First-principles data

PbSn₃Se₂Te₂ [Fmm2, no. 42] / r2SCAN+rVV10+SOC / E_mix (ref. Pb₂SeTe and Sn₂SeTe, both Pmm2) 2.142 meV/atom